Simulation summary

At the r2SCAN+SOC level, the (100) tetragonal Ti₂Te surface (I4/mmm) (film thickness 8.7 Å) (remark: doubtful: it includes the strain energy of another functional's geometry) shows a surface energy per unit area of 1.43 J/m2. According to PBEsol, the (110) surface of RuRh2Co (P4/mmm) (7.5 Å film) has a surface energy per unit area of 2.94 J/m2. According to PBEsol+D3(BJ), Au substituting for Zn in BaZnGe3 (I4mm) (1 in 5) (remark: doubtful: it includes the strain energy of another functional's geometry) has a ΔE_sub of -0.63 eV. At the r2SCAN level, the (010) surface of MgHgSe2 (Cm) (10.7 Å film) shows a calculated Eg (direct) of 1.690 eV. According to PBEsol, the (010) orthorhombic Ba₂Se₃ surface (Cmc2₁) (film thickness 13.2 Å) has an IP of 4.34 eV. According to PET-MAD-S 1.6 (machine-learned potential), orthorhombic Sn₂GeN₄ (Imma) has an average volume per atom of 12.1 Å^3/atom. According to r2SCAN-L, a Sc dopant on a Ti site (Sc_Ti) in cubic TiPtCu₄ (F-43m) (on 1 of 4 sublattice sites) (remark: doubtful: it includes the strain energy of another functional's geometry) has a ΔE_sub of -0.79 eV. At the r2SCAN level, N substituting for O (site 1 of 4) in LaCrO4 (P21/c) (1 in 16) shows a ΔE_sub of 3.07 eV. According to PBEsol, La6NSe3S2 (C2/m) has an elastic Debye temperature θD of 299.5 K. According to HSE06, the (110) cubic NiCuAl₂ surface (Fm-3m) (film thickness 6.2 Å) (remark: doubtful: it includes the strain energy of another functional's geometry) has a surface energy per unit area of 1.41 J/m2. According to PBEsol, monoclinic Ti₂Pt₂Co₃Cu (Pm) has an average volume per atom of 12.7 Å^3/atom. At the LDA level, S substituting for C in Zr3AlC2 MAX phase (P63/mmc) (1 in 12) shows a density of states within about 0.4 eV of the Fermi energy of 0.320 states/eV per atom. According to PBEsol, the (11-20) trigonal Ta₂C surface (P-31m) (film thickness 10.7 Å) has a surface energy per unit area of 3.94 J/m2. According to r2SCAN, a neutral Si antisite on the Mo site (Si_Mo) (site 2 of 4) in trigonal W₂Mo₄C₅Si (P3m1) (simulation box of 48 atoms) has a density of states within about 0.4 eV of the Fermi energy of 0.338 states/eV per atom. At the PBEsol level, a neutral N vacancy defect (Vac_N) (next to 6 Zr) in hexagonal CaZr₃N₄ (P6₃/mmc) (48 atoms per supercell, pure elements as reference) shows a ΔEf of 3.42 eV. At the r2SCAN+SOC level, a neutral Sc antisite on the Se site (Sc_Se) in trigonal YScSe₂ (P-3m1) (36 atoms per supercell, pure elements as reference) (remark: doubtful: it includes the strain energy of another functional's geometry) shows a ΔEf of 7.43 eV. At the PBEsol level, a neutral vanadium vacancy defect (Va_V) in orthorhombic HfV₂P (Cmcm) (24 atoms per supercell, pure elements as reference) shows a ΔEf of 2.97 eV. At the HSE06 level, orthorhombic Cu₃BiSe₄ (Pmn2₁) shows a density of states within about 0.4 eV of the Fermi energy of 0.291 states/eV per atom. According to AM05, an As dopant on a Te site (As_Te) (site 2 of 3) in monoclinic Mg₂Cd₂SeTe₃ (C2) (on 1 of 12 sublattice sites) (remark: doubtful: the moment doesn't fit the electron count, so bands are partly filled on this k-mesh) has a net spin magnetization integrated over the cell of 0.847 μ_B and a largest local magnetic moment (spin contribution) of 0.194 μ_B. According to r2SCAN, the (010) surface of Ta5Sn (Cmmm) (13.7 Å film) has a surface energy per unit area of 3.13 J/m2. At the PBEsol level, the (010) surface of LaPdAuSn2 (P21/m) (4.6 Å film) shows an E_vac − EF of 4.23 eV. According to HISS+SOC, a (100) film of LaIrAl3 (about 9 Å thick, with In for the outermost Al) (remark: doubtful) has a density of states within about 0.2 eV of the Fermi energy of 0.516 states/eV per atom. According to HSE06, Pb substituting for In (4-fold site) in MgLa2Zn4In3 (C222) (1 in 9) has a ΔE_sub of 0.15 eV. According to HSE06, the (10-10) trigonal Ba₆PtNi surface (P-31c) (film thickness 13.2 Å) has a density of states within about 0.2 eV of the Fermi energy of 0.680 states/eV per atom.